Calculated properties

| compound | space group | method | isotropic aggregate VS [km/s] | Debye temperature from elastic wave velocities [K] |
|---|---|---|---|---|
| Ru2W2GeSi7 | P4mm | PBEsol | 3.720 | 519.4 |